| crystal | system | theory | remark | result |
|---|---|---|---|---|
| amorphous Al2O3 film surface with an areal OH density of 7.2/nm² | dimethylbis(methylcyclopentadienyl)hafnium adsorbed, lateral cell area: 2.22 nm² | transition-state theory on optB88-vdW//r2SCAN+rVV10 | not checked against measurements; includes a surface proton's move; one patch of a glass that a learned potential made; the slab has a lower form | Arrhenius activation energy of molecular desorption (250 °C) 1.08 eV; log10 of the rate constant of molecular desorption in s⁻¹ (150 °C) 5.1; log10 of the rate constant of molecular desorption in s⁻¹ (250 °C) 7.6; log10 of the rate constant of molecular desorption in s⁻¹ (350 °C) 9.2; log10 of the rate constant of molecular desorption in s⁻¹ (450 °C) 10.4 |
| Cu (111), bare | RuO4 adsorbed on a full inhibitor layer of hexanethiol (bound by HexSH → C6H13S* + ½ H2; 6.1 per nm²), less one molecule per cell,, lateral cell area: 1.48 nm² | transition-state theory on optB88-vdW//r2SCAN+rVV10 | not checked against measurements; with estimated vibrations | Arrhenius activation energy of molecular desorption (250 °C) 2.52 eV; log10 of the rate constant of molecular desorption in s⁻¹ (150 °C) -13.1; log10 of the rate constant of molecular desorption in s⁻¹ (250 °C) -7.3; log10 of the rate constant of molecular desorption in s⁻¹ (350 °C) -3.4 |
| clean (100) surface of TiN | RuO4 adsorbed on a full inhibitor layer of trimethoxy(propyl)silane (bound by Si(nPr)(OMe)3 → SiC5H13O2* + CH3O*; 1.7 per nm²), lateral cell area: 1.78 nm² | transition-state theory on r2SCAN+rVV10 | not checked against measurements; with estimated vibrations | Arrhenius activation energy of molecular desorption (250 °C) 3.88 eV; log10 of the prefactor of molecular desorption in s⁻¹ (250 °C) 17.8; log10 of the rate constant of molecular desorption in s⁻¹ (150 °C) -28.5; log10 of the rate constant of molecular desorption in s⁻¹ (250 °C) -19.6; log10 of the rate constant of molecular desorption in s⁻¹ (350 °C) -13.6 |
| a-Si3N4 slab terminated by NH2 (4.3 nm⁻²) and NH (4.3 nm⁻²) | SnCl4 adsorbed, lateral cell area: 1.16 nm² | transition-state theory on HSE06-D3(BJ)//r2SCAN+rVV10 | not checked against measurements; one patch of a glass that a learned potential made; the slab has a lower form | Arrhenius activation energy of molecular desorption (250 °C) 1.59 eV; log10 of the rate constant of molecular desorption in s⁻¹ (150 °C) -1.0; log10 of the rate constant of molecular desorption in s⁻¹ (250 °C) 2.6; log10 of the rate constant of molecular desorption in s⁻¹ (350 °C) 5.0; log10 of the rate constant of molecular desorption in s⁻¹ (450 °C) 6.8 |
| W (110), bare | MoO2Cl2 adsorbed on a full inhibitor layer of butanethiol (bound by BuSH → C4H9* + S* + ½ H2; 2.7 per nm²), less one molecule per cell,, lateral cell area: 1.48 nm² | transition-state theory on r2SCAN+rVV10 | not checked against measurements; with estimated vibrations | Arrhenius activation energy of molecular desorption (400 °C) 3.90 eV; log10 of the prefactor of molecular desorption in s⁻¹ (400 °C) 18.0; log10 of the rate constant of molecular desorption in s⁻¹ (250 °C) -19.6; log10 of the rate constant of molecular desorption in s⁻¹ (400 °C) -11.2; log10 of the rate constant of molecular desorption in s⁻¹ (550 °C) -5.9 |
| bare amorphous HfO2 | MoCl5 adsorbed on a full inhibitor layer of (dimethylamino)trimethylsilane (bound by SiMe3(NMe2) → SiC3H9* + C2H6N*; 0.8 per nm²), 1.19 nm² cell | transition-state theory on HSE06-D3(BJ)//r2SCAN+rVV10 | not checked against measurements; one patch of a glass that a learned potential made; with estimated vibrations | Arrhenius activation energy of molecular desorption (400 °C) 3.39 eV; log10 of the rate constant of molecular desorption in s⁻¹ (250 °C) -15.9; log10 of the rate constant of molecular desorption in s⁻¹ (400 °C) -8.6; log10 of the rate constant of molecular desorption in s⁻¹ (550 °C) -4.0 |
| amorphous SiO2 with 4.1 OH per nm² | bis(ethylbenzene)molybdenum adsorbed on a full inhibitor layer of trimethoxy(propyl)silane (bound by Si(nPr)(OMe)3 + H* → SiC5H13O2* + CH4O; 2.8 per nm²), less one molecule per cell,, 1.45 nm² cell | transition-state theory on HSE06-D3(BJ)//r2SCAN+rVV10 | not checked against measurements; one patch of a glass that a learned potential made; the slab has a lower form; with estimated vibrations | Arrhenius activation energy of molecular desorption (250 °C) 0.82 eV; log10 of the rate constant of molecular desorption in s⁻¹ (150 °C) 8.7; log10 of the rate constant of molecular desorption in s⁻¹ (250 °C) 10.6; log10 of the rate constant of molecular desorption in s⁻¹ (350 °C) 11.8 |
| bare Si-Co-Si-terminated CoSi2(111) surface | HfCl4 adsorbed, lateral cell area: 1.10 nm² | transition-state theory on optB88-vdW//r2SCAN+rVV10 | not checked against measurements | Arrhenius activation energy of molecular desorption (250 °C) 0.65 eV; log10 of the rate constant of molecular desorption in s⁻¹ (150 °C) 9.2; log10 of the rate constant of molecular desorption in s⁻¹ (250 °C) 10.7; log10 of the rate constant of molecular desorption in s⁻¹ (350 °C) 11.7; log10 of the rate constant of molecular desorption in s⁻¹ (450 °C) 12.4 |
| bare Ru(0001) | (cyclopentadienyl)tris(dimethylamido)hafnium adsorbed on a full inhibitor layer of N,N-dimethylaniline (bound by PhNMe2 → C8H10N* + ½ H2; 1.9 per nm²), 1.57 nm² cell | transition-state theory on optB88-vdW//r2SCAN+rVV10 | not checked against measurements; with estimated vibrations | Arrhenius activation energy of molecular desorption (250 °C) 0.83 eV; log10 of the rate constant of molecular desorption in s⁻¹ (150 °C) 9.2; log10 of the rate constant of molecular desorption in s⁻¹ (250 °C) 11.1; log10 of the rate constant of molecular desorption in s⁻¹ (350 °C) 12.4 |
| Mo (110), bare | bis(acetylacetonato)dioxomolybdenum adsorbed on a full inhibitor layer of butanethiol (bound by BuSH → C4H9S* + ½ H2; 5.9 per nm²), lateral cell area: 1.54 nm² | transition-state theory on optB88-vdW//r2SCAN+rVV10 | not checked against measurements; with estimated vibrations | Arrhenius activation energy of molecular desorption (250 °C) 0.83 eV; log10 of the rate constant of molecular desorption in s⁻¹ (150 °C) 8.7; log10 of the rate constant of molecular desorption in s⁻¹ (250 °C) 10.6; log10 of the rate constant of molecular desorption in s⁻¹ (350 °C) 11.8 |
| bare C54 TiSi2(001) surface | MoO2Cl2 adsorbed on a full inhibitor layer of trimethoxy(propyl)silane (bound by Si(nPr)(OMe)3 → SiC5H13O2* + CH3O*; 1.3 per nm²), lateral cell area: 1.57 nm² | transition-state theory on optB88-vdW//r2SCAN+rVV10 | not checked against measurements; the slab has a lower form; with estimated vibrations | Arrhenius activation energy of molecular desorption (400 °C) 4.43 eV; log10 of the rate constant of molecular desorption in s⁻¹ (250 °C) -23.5; log10 of the rate constant of molecular desorption in s⁻¹ (400 °C) -13.9; log10 of the rate constant of molecular desorption in s⁻¹ (550 °C) -7.9 |
| amorphous Ta2O5 with 4.7 OH per nm² | MoO2Cl2 adsorbed on a full inhibitor layer of butanethiol (bound by BuSH + OH* → C4H9S* + H2O; 3.1 per nm²), 1.27 nm² cell | transition-state theory on r2SCAN+rVV10 | not checked against measurements; one patch of a glass that a learned potential made; the slab has a lower form; with estimated vibrations | Arrhenius activation energy of molecular desorption (400 °C) 0.97 eV; log10 of the prefactor of molecular desorption in s⁻¹ (400 °C) 18.8; log10 of the rate constant of molecular desorption in s⁻¹ (250 °C) 9.5; log10 of the rate constant of molecular desorption in s⁻¹ (400 °C) 11.6; log10 of the rate constant of molecular desorption in s⁻¹ (550 °C) 12.9 |
| AlN(0001) with a mixed 3:1 NH2:NH3 termination, one group on every top Al atom | butylphosphonic acid adsorbed, lateral cell area: 1.00 nm² | transition-state theory on optB88-vdW//r2SCAN+rVV10 | not checked against measurements; the polar slab has an unscreened field | Arrhenius activation energy of molecular desorption (250 °C) 0.99 eV; log10 of the rate constant of molecular desorption in s⁻¹ (150 °C) 8.2; log10 of the rate constant of molecular desorption in s⁻¹ (250 °C) 10.5; log10 of the rate constant of molecular desorption in s⁻¹ (350 °C) 12.0; log10 of the rate constant of molecular desorption in s⁻¹ (450 °C) 13.1 |